First-principles data

Compound  Symmetry  System  Method  Remark  Result
the gas-phase dissociative ionization e⁻ + Zr(CH2tBu)Cl3 → Zr(CH2tBu)Cl2 + Cl⁺ + 2 e⁻  -  -  r2SCAN-D4//ωB97X-D3(BJ)  not checked against measurements  thermochemical threshold at 0 K 18.16 eV
electron-impact polar dissociation of WI gas to I⁻ + W⁺  -  -  CCSD(T)//ωB97X-D3(BJ)  not checked against measurements; includes a large, rough spin-orbit shift  thermochemical threshold at 0 K 7.52 eV
AlCl3 adsorbate on OCH3-modified α-cristobalite SiO2(101) (OCH3: 4.9 nm⁻²)  -  molecularly adsorbed at 0.61 per nm²  r2SCAN+rVV10  not checked against measurements; at best metastable, as a reacted form is lower in r2SCAN+rVV10  binding energy relative to ½ Al2Cl6 (negative = more stable than ½ Al2Cl6) -0.92 eV
wurtzite Al0.67Sc0.33N alloyed with Mg and Hf at 2.08% and 2.08% of the cation sites, respectively  -  cell and ions relaxed to zero stress, one Al30Sc16HfMgN48 SQS cell, single ferroelectric domain  GGA-PBEsol  not checked against measurements  C11 290 GPa; C12 149 GPa; C13 132 GPa; C33 174 GPa; C44 97 GPa
gas-phase reaction ZnMe(dmp) → ZnMe + dmp  -  dmp: 3-dimethylaminopropyl  PBE0-D3(BJ)  not checked against measurements  BDE at 298 K 309.2 kJ/mol; ΔS_rxn at 298 K and 1 bar 186 J/(mol K)
Rh_6 cluster supported on a MoS2 monolayer  -  lowest-energy geometry found, no chemical reaction with the support  rev-vdW-DF2  the same calculation in r2SCAN+rVV10 missed its lab check  island binding energy per atom with respect to well-separated adatoms (> 0 if bound) 0.88 eV; E_detach (one atom to an isolated adatom) 1.58 eV; E_form per atom (vs. bulk metal) 1.96 eV; cluster binding energy per atom with respect to atoms in vacuum (> 0 if bound) 4.15 eV; energy to split into supported clusters of 4 and 2 atoms 1.80 eV
LaNiSi (lanthanum nickel silicide)  I4_1md, #109  structure optimized with r2SCAN  GGA-PBEsol  -  mean Fermi velocity vF 2.97 ×10⁵ m/s
amorphous Al2O3 with 7.2 OH per nm²  -  reaction SiH3(nBu) → SiH2(nBu)* + H* (SiH3(nBu) = butylsilane), 1.11 nm² cell, gas at 10 Pa  transition-state theory on optB88-vdW//r2SCAN+rVV10  r2SCAN+rVV10 missed its lab check on sticking probabilities; includes a surface proton's move; one patch of a glass that a learned potential made; the product can fall back, so it assumes a further step that takes 1 s; the product is barely a minimum; the slab has a lower form; with estimated vibrations  log10 of net reaction events per site per second at 150 °C, disregarding competing reactions -16.2; log10 of net reaction events per site per second at 250 °C, disregarding competing reactions -16.1; log10 of net reaction events per site per second at 350 °C, disregarding competing reactions -16.0; log10 of net reaction events per site per second at 450 °C, disregarding competing reactions -15.9
outward diffusion of H at the Ni-terminated δ-Ni2Si(100) surface  -  axes b < a < c, 1.9 H atoms/nm², from its most stable site up to 2.15 Å deep to that on the surface, no tunneling  BEEF-vdW + harmonic transition-state theory on rescaled rev-vdW-DF2 geometries and vibrations  not checked against measurements  log₁₀ k (T = 200 °C, k in s⁻¹) 12.2; log₁₀ k (T = 300 °C, k in s⁻¹) 12.4; log₁₀ k (T = 400 °C, k in s⁻¹) 12.5
InGaZnO4 (indium gallium zinc oxide)  P2/m, #10  indium-site tungsten next to a missing indium atom (W_In–V_In), Ga and Zn ordered in rows, charge +2, spin 1, on the In site with 6 O at a mean 2.19 Å and the In site with 6 O at a mean 2.19 Å, about C2 symmetry, nucleus: In with 6 O at 2.13 to 2.21 Å, 2.19 Å from the atom with the most spin  DD-PBE0 on HSE06 geometries  the isotropic part lacks core polarization  isotropic part of the ¹¹⁵In hyperfine interaction -101 MHz; axial hyperfine parameter b for indium-115 (with A∥ = a + 2b) 1.05 MHz
otherwise H-terminated Si(001)-(2×1) with one C atom as the dimer partner of the first atom  -  reaction Cl* + H* → HCl(g) (recombinative desorption) at neighbouring atoms of two dimers in one row (Si-Cl and Si-H), in-plane supercell area 2.36 nm²  r2SCAN+rVV10  the saddle may be that of another motion  ZPVE correction to the activation barrier -0.06 eV
O-loss channel forming WOCl⁻ in DEA to gaseous WO2Cl  -  -  PBE0-D3(BJ)//ωB97X-D3(BJ)  not checked against measurements; a ground state's spin is unsure  thermochemical threshold at 0 K 5.27 eV
the gas-phase dissociative ionization e⁻ + InHCl → InH⁺ + Cl + 2 e⁻  -  -  CCSD(T)//ωB97X-D3(BJ)  not checked against measurements  thermochemical threshold at 0 K 10.65 eV
cubic Y2O3  Ia-3, #206  oxygen self-interstitial (O_i), q = 0  r²SCAN  such values missed their lab check  O 1s binding energy shift relative to defect-free bulk in the initial-state approximation (single atom 0.0 Å from the defect centre) 2.44 eV; O 1s binding energy shift relative to defect-free bulk in the initial-state approximation (single atom 1.5 Å from the defect centre) 2.42 eV; O 1s binding energy shift from the defect-free crystal in the initial-state approximation, for one atom 2.7 Å from the defect centre (lower value of 2 site types at this distance) -0.17 eV; initial-state chemical shift of the oxygen 1s binding energy, referenced to the perfect lattice, for the atom with the higher value of 2 distinct kinds lying 2.7 Å from the centre of the defect -0.07 eV; O 1s binding energy shift relative to defect-free bulk in the initial-state approximation (single atom 2.8 Å from the defect centre) -0.02 eV; O 1s binding energy shift relative to defect-free bulk in the initial-state approximation (single atom 2.9 Å from the defect centre) -0.10 eV
α-PbO2-type TiO2 with 1 Ta for Ti and 1 N for O in 16 formula units  -  lowest arrangement found, stress-free  HSE06 on r2SCAN+rVV10 geometries  the same calculation in r2SCAN+rVV10 missed its lab check; these methods wrongly put other TiO2 phases below rutile; the α-PbO2-type cell's phonons weren't tested  ΔE_tot w.r.t. the rutile-type phase -8.3 meV per formula unit
amorphous InGaZnO_x (In/Ga/Zn molar ratio 5/1/3)  -  O atom (bonded to 3 In and 1 Zn; 2.94 Å from the defect) at an O vacancy holding two H (charge +2; as one H on metal and a hydroxyl; the missing O was bonded to 2 In and 1 Zn; nearest metals In at 2.0 Å, In at 2.1 Å, Zn at 2.3 Å, In at 3.2 Å and Zn at 3.3 Å)  r²SCAN  such values missed their lab check; a learned potential made the glass  C_Q(¹⁷O) 1.84 MHz; electric-field-gradient (EFG) asymmetry η 0.73
amorphous HfO2 with 6.7 OH/nm²  -  reaction O-H* + MoO2Cl2 → O-MoO2Cl* + HCl at a full inhibitor layer of trimethoxy(propyl)silane (bound by Si(nPr)(OMe)3 + H* → SiC5H13O2* + CH4O; 2.5 per nm²), less one molecule per cell,, 10 Pa gas pressure, 1.19 nm² cell  transition-state theory on r2SCAN+rVV10  not checked against measurements; an unconfirmed saddle; one patch of a glass that a learned potential made; the separated products may be too high; with estimated vibrations  log10 of net reaction events per site per second at 250 °C, disregarding competing reactions 4.2; log10 of net reaction events per site per second at 400 °C, disregarding competing reactions 4.1; log10 of net reaction events per site per second at 550 °C, disregarding competing reactions 3.9
pristine C54-TiSi2(001)  -  reaction Hf(NMe2)4 → C8H23HfN4* + H* (by C-H scission; Hf(NMe2)4 = tetrakis(dimethylamido)hafnium) at a full inhibitor layer of 3-hexyne (bound by hexyne → C6H9* + H*; 2.6 per nm²), in-plane cell area 1.57 nm²  r2SCAN+rVV10  not checked against measurements; a product has no bond to the surface, and might desorb; the slab has a lower form  E(adsorbed products) − E(separated reactants) 0.64 eV
V_O near the interface of an amorphous Al2O3 layer on bixbyite In2O3(001)  -  0.0 Å into the bixbyite In2O3 from interface 1, at a site bonded to 1 Al + 2 In, Fermi level at the VBM of bixbyite In2O3, against O2 molecules  r²SCAN  one site in one model; not converged with the cell's size; not checked against measurements  E_form(q = +2) 1.50 eV; E_form(q = 0) 4.46 eV
Hf(NH2)Cl4(a) → Hf(NH)Cl4(a) + H(a) on HfN(100)-Hf/N  -  -  rev-vdW-DF2  this method missed its lab check; the program warned about an electronic state  intrinsic activation energy of the surface step, from the adsorbed reactant 1.35 eV
vapor-phase elimination of atomic O from OCH2CF3 to give CF3CH2  -  parent molecule: 2,2,2-trifluoroethoxyl radical  PBE0-D3(BJ)//ωB97X-D3(BJ)  not checked against measurements  dissociation energy at 0 K 3.91 eV
the gas-phase dissociative electron attachment e⁻ + Mo(iPrCp)H → Mo(iPrCp) + H⁻  -  -  PBE0-D3(BJ)//ωB97X-D3(BJ)  not checked against measurements; a ground state's spin is unsure  thermochemical threshold at 0 K 2.47 eV
gas-phase reaction AlHMe2 + HF → AlHMeF + CH4  -  -  CCSD(T)//PBE0-D3(BJ)  not checked against measurements; the reactants first form a complex; the barrier from the reactants' complex may be much higher  one-step barrier height in enthalpy at 298 K with respect to the free reactants -21.0 kJ/mol
molecular N2 interstitial defect in a-Ga2O3  -  EF = E_CBM, with respect to N2(g), site bordering a void, geometry at charge 0: N2 molecule, both N atoms without metal bonds  r²SCAN  a learned potential made the glass; not checked against measurements; without dispersion; one site in one model  E_form, charge state 0 -0.01 eV
(Ca, Si) co-doped layered hexagonal AlN with 8.33% Ca and 8.33% Si on the cation sites, layers held flat  -  epitaxial constraint: wurtzite-phase (0001), biaxial strain +1%, single quasirandom configuration, Al40Ca4Si4N48  r2SCAN+rVV10  -  volume per cation site 19.23 Å³; c/a lattice parameter ratio 1.391; average biaxial film stress σf (compressive negative) -26.3 GPa
Si  -  gallium on a lattice site next to antimony on a lattice site (Ga_Si–Sb_Si), charge 0, atom: Sb with 3 Si at 2.55 Å and 1 Ga at 2.60 Å, part of the defect  HSE06 ΔSCF on r2SCAN geometries  such values missed their lab check, which had only other elements; one k-point can split like atoms by about 0.3 eV  Sb 3d binding energy minus that of antimony substituting for silicon in charge state +1 -0.67 eV
cyclo[C(CC)CCC(CH2)CHCH](ads) on Ru(10-15)  -  -  RPBE//rev-vdW-DF2  the same calculation in rev-vdW-DF2 missed its lab check  formation energy relative to CH4(g) and H2(g) 11.46 eV
platinum (111) surface, bare before adsorption, with 7.5 × 10¹⁴ O atoms/cm² adsorbed  -  removal of one surface atom as PtO2(g), 0.80 nm² slab cell  RPBE//r2SCAN+rVV10  not checked against measurements; a rebuilt layer, which a real surface needn't reach; an upper bound  lowest removal energy found among the sites, with any ligands supplied by the surface 2.57 eV
gas-phase dissociative electron attachment e⁻ + SiMe3(Me-amd) → SiMe3⁻ + Me-amd  -  Me-amd: N,N'-dimethylacetamidinato  PBE0-D3(BJ)//ωB97X-D3(BJ)  not checked against measurements  thermochemical threshold at 0 K 3.17 eV
the reaction CCHCHC* → CHCHC* + C* on Ir(111) precovered with 3.9 O per nm²  -  1.03 nm² cell  harmonic transition-state theory on rev-vdW-DF2  this method missed its lab check on clean surfaces' barriers  log10 of the rate constant of the forward reaction in s⁻¹ at 200 °C -4.7; log10 of the rate constant of the forward reaction in s⁻¹ at 300 °C -1.5; log10 of the rate constant of the forward reaction in s⁻¹ at 400 °C 0.7; 300 °C reverse rate constant per site at unit coverages, log10(k/s⁻¹) 5.8
NiSi2 (nickel silicide)  Fm-3m, #225  free-standing 0.76 nm thick (110) film, thickness of 4 atomic planes  r²SCAN  this method missed its lab check on elements' work functions  Φ 4.60 eV
V3P (vanadium phosphide)  P4_2/n, #86  -  rev-vdW-DF2  -  top of the phonon spectrum, neglecting LO/TO splitting 467 1/cm; ZPE 0.050 eV atom⁻¹; vibrational contribution to the molar entropy at 298 K, per mole of formula units 89.5 J/(mol K)